First-principles data

amorphous Bi58W18Nb12Ta12 oxide by r2SCAN+rVV10 (remark: a learned potential made the glass) -> Cahill-Pohl minimum thermal conductivity at 300 K 0.55 W/(m K), Cahill-Pohl minimum thermal conductivity at high temperature 0.57 W/(m K), longitudinal speed of sound 3.12 km/s, transverse speed of sound 1.67 km/s
amorphous Si<sub>37</sub>Ge<sub>27</sub>Te<sub>36</sub> by r2SCAN+rVV10 (remark: a learned potential made the glass; its conductivities tend to be high) -> Cahill-Pohl minimum thermal conductivity at 300 K 0.43 W/(m K), Cahill-Pohl minimum thermal conductivity at high temperature 0.44 W/(m K), longitudinal speed of sound 3.42 km/s, transverse speed of sound 1.94 km/s